Formula	Symmetry	System	Theory	Result
NiAs-type CrSb(11-20) surface	-	4.0 Å film	DFT (LDA)	DOS near E_F (about ±0.4 eV) 0.682 states/eV per atom; spin polarization ratio near the Fermi energy 38.65 %; maximum atom-resolved spin moment 3.262 Bohr magnetons
L12 AgCu3	-	neutral Va_Ag, 32-atom cell	DFT-PBEsol	DOS near E_F (about ±0.4 eV) 0.313 states/eV per atom
Si5C	P-6m2, hexagonal	-	DFT-PBEsol	DOS near E_F (about ±0.4 eV) 0.163 states/eV per atom
Zr3HfCN3	P3m1, trigonal	-	LAK	DOS near E_F (about ±0.4 eV) 0.238 states/eV per atom
geversite (PtSb2)	-	-	DFT-r2SCAN	DOS near E_F (about ±0.4 eV) 0.137 states/eV per atom
A15 Cr3Si	-	neutral Va_Si, 32-atom cell	PW91	DOS near E_F (about ±0.4 eV) 0.717 states/eV per atom
fcc Pa	-	Ta_Pa, 1 in 27	DFT-PBEsol	DOS near E_F (about ±0.4 eV) 1.945 states/eV per atom
CdInSrSb2	P3m1, trigonal	-	LDA (VWN)	DOS near E_F (about ±0.4 eV) 0.281 states/eV per atom
Mg3ZnIn2	P-62m	neutral B interstitial, 36-atom cell	RPBE	DOS near E_F (about ±0.4 eV) 0.393 states/eV per atom
CaF2-type CoSi2	-	Sn_Si, 1 in 16	DFT-PBEsol	DOS near E_F (about ±0.4 eV) 0.344 states/eV per atom
W4ZrHf	F-43m, cubic	neutral Va_W, 24-atom cell	DFT-PBE	DOS near E_F (about ±0.4 eV) 0.730 states/eV per atom
GaIn3Pt2	P-4m2, tetragonal	-	DFT-PBE	DOS near E_F (about ±0.4 eV) 0.407 states/eV per atom